Crystal & Space group & Theory & Result \\
\hline
orthorhombic Ni4InSb & Cmcm & DFT (r2SCAN) & Sb 5s electron count per atom (filled states) 1.6; normalized first moment of the occupied Sb 5s projected density of states about E_F -10.62 eV; Sb 5p electron count per atom (filled states) 3.5; normalized first moment of the occupied Sb 5p projected density of states about E_F -5.03 eV \\
SrCoZr2N4 & Cmcm & DFT (r2SCAN) & V/N 13 Å³ per atom \\